DFT results

Ga8PtO8 (Fm-3m)
functional: r2SCAN
average partial charge on platinum by Bader partitioning: -1.47 e
average partial charge on gallium by Bader partitioning: 1.52 e
average partial charge on oxygen by Bader partitioning: -1.33 e

Hf3Ti (Imm2)
functional: r2SCAN
average partial charge on hafnium by Bader partitioning: -0.16 e
average partial charge on titanium by Bader partitioning: 0.49 e

CuPt2Co (R-3m)
functional: r2SCAN
average partial charge on cobalt by Bader partitioning: 0.50 e
average partial charge on platinum by Bader partitioning: -0.40 e
average partial charge on copper by Bader partitioning: 0.29 e

MgTiIr2 (Fm-3m)
functional: r2SCAN
average partial charge on magnesium by Bader partitioning: 1.62 e
average partial charge on titanium by Bader partitioning: 1.62 e
average partial charge on iridium by Bader partitioning: -1.62 e

NpCeSr2P4 (P2/m)
functional: r2SCAN+rVV10
average partial charge on strontium by Bader partitioning: 1.43 e
average partial charge on cerium by Bader partitioning: 1.72 e
average partial charge on neptunium by Bader partitioning: 1.76 e
average partial charge on phosphorus by Bader partitioning: -1.59 e

PtCrTi2N (P4/mmm)
functional: r2SCAN
average partial charge on titanium by Bader partitioning: 1.58 e
average partial charge on chromium by Bader partitioning: 0.95 e
average partial charge on platinum by Bader partitioning: -2.25 e
average partial charge on nitrogen by Bader partitioning: -1.86 e

Pb7Cl2F12 (P-6)
functional: r2SCAN
average partial charge on lead by Bader partitioning: 1.58 e
average partial charge on chlorine by Bader partitioning: -0.73 e
average partial charge on fluorine by Bader partitioning: -0.80 e

Na2TlIn3I6 (C2/m)
functional: r2SCAN+rVV10
average partial charge on sodium by Bader partitioning: 0.87 e
average partial charge on thallium by Bader partitioning: 0.57 e
average partial charge on indium by Bader partitioning: 0.64 e
average partial charge on iodine by Bader partitioning: -0.70 e